DFT results

| compound | space group | case | method | remark | result |
|---|---|---|---|---|---|
| cubic Y2O3 | Ia-3 | Ca on Y's site next to N on O's site, charge -1, spin 1/2, on the Y site with 6 O at a mean 2.28 Å, about C1 symmetry, nucleus: N with 3 Y at 2.27 to 2.34 Å and 1 Ca at 2.51 Å, part of the defect and with the most spin | DD-PBE0 on HSE06 geometries | - | isotropic ¹⁴N hyperfine coupling a 12.3 MHz; axial ¹⁴N hyperfine coupling b (A∥ = a + 2b) 36.3 MHz; quadrupole coupling eQVzz/h of ¹⁴N 6.57 MHz; net spin on the atom (in its Voronoi cell) 0.882 electrons |
| AlN | - | K_{Al} center, charge -1, spin 1/2, about Cs symmetry, nucleus: N with 3 Al at 1.88 to 1.91 Å and 1 K at 2.29 Å, with the most spin | r2SCAN on HSE06 geometries | in a test radical the isotropic part was over 25% off the all-electron value | isotropic ¹⁴N hyperfine coupling a 45.2 MHz; axial ¹⁴N hyperfine coupling b (A∥ = a + 2b) 36.3 MHz |
| beta-N4Si3 | - | Hf_{Si}-Si_{N}, charge -2, spin 1/2, on the N site with 3 Si at a mean 1.74 Å, about C1 symmetry, nucleus: N with 3 Si at 1.70 to 1.83 Å, 2.73 Å from the atom with the most spin | HSE06 | - | isotropic ¹⁴N hyperfine coupling a 2.57 MHz; axial ¹⁴N hyperfine coupling b (A∥ = a + 2b) 1.42 MHz; quadrupole coupling eQVzz/h of ¹⁴N -2.29 MHz; field-gradient asymmetry η 0.30; net spin on the atom (in its Voronoi cell) 0.027 electrons; net s spin on the atom (in its PAW sphere) 0.001 electrons |
| GaN | - | Nb_{Ga} center, charge 0, spin 1, about C3v symmetry, nucleus: N with 3 Ga at 1.93 Å and 1 Nb at 2.16 Å, 2.16 Å from the atom with the most spin | r2SCAN on HSE06 geometries | in a test radical the isotropic part was over 25% off the all-electron value | isotropic ¹⁴N hyperfine coupling a -0.83 MHz; axial ¹⁴N hyperfine coupling b (A∥ = a + 2b) -0.60 MHz |
| h-BN | P63/mmc | Al_{B}-N_{B}, at the measured lattice, charge -1, spin 1/2, about C1 symmetry, nucleus: N with 2 B at 1.41 Å and 1 Al at 1.80 Å, 3.4 Å from the atom with the most spin | PBEsol on HSE06 geometries | this charge is never the stable one; a lower, rearranged state exists | isotropic ¹⁴N hyperfine coupling a 11.0 MHz; axial ¹⁴N hyperfine coupling b (A∥ = a + 2b) 2.27 MHz; quadrupole coupling eQVzz/h of ¹⁴N -2.54 MHz; net spin on the atom (in its Voronoi cell) 0.045 electrons |
| sinoite (N2OSi2) | - | B_{Si}-N_{O}, charge 0, spin 1, about C1 symmetry, nucleus: N with 1 B at 1.55 Å and 2 Si at 1.72 to 1.73 Å, 2.53 Å from the atom with the most spin | r2SCAN on HSE06 geometries | in a test radical the isotropic part was over 25% off the all-electron value | isotropic ¹⁴N hyperfine coupling a 2.77 MHz; axial ¹⁴N hyperfine coupling b (A∥ = a + 2b) 2.17 MHz |
| rutile O2Sn | P42/mnm | N_{O}-N_{O}, charge +1, spin 1/2, about C1 symmetry, nucleus: N with 1 N at 1.42 Å and 2 Sn at 2.09 to 2.13 Å, part of the defect and with the most spin | r2SCAN on HSE06 geometries | this charge is never the stable one; in a test radical the isotropic part was over 25% off the all-electron value | isotropic ¹⁴N hyperfine coupling a 53.1 MHz; axial ¹⁴N hyperfine coupling b (A∥ = a + 2b) 34.2 MHz |
| bixbyite In2O3 | Ia-3 | Mg on In's site next to N on O's site, charge +1, spin 1/2, on the In site with 6 O at a mean 2.19 Å, about C1 symmetry, nucleus: N with 1 O at 1.37 Å, 2 In at 2.27 to 2.29 Å and 1 Mg at 2.34 Å, part of the defect and with the most spin | r2SCAN on HSE06 geometries | in a test radical the isotropic part was over 25% off the all-electron value | isotropic ¹⁴N hyperfine coupling a 50.3 MHz; axial ¹⁴N hyperfine coupling b (A∥ = a + 2b) 35.0 MHz |
| monoclinic ZrO2 | P21/c | Ga on Zr's site next to N on O's site, charge +1, spin 1/2, on the O site with 3 Zr at a mean 2.09 Å, about C1 symmetry, nucleus: N with 1 O at 1.38 Å, 1 Ga at 1.93 Å and 2 Zr at 2.23 to 2.95 Å, part of the defect and with the most spin | r2SCAN on HSE06 geometries | this charge is never the stable one; in a test radical the isotropic part was over 25% off the all-electron value | isotropic ¹⁴N hyperfine coupling a 59.3 MHz; axial ¹⁴N hyperfine coupling b (A∥ = a + 2b) 41.3 MHz |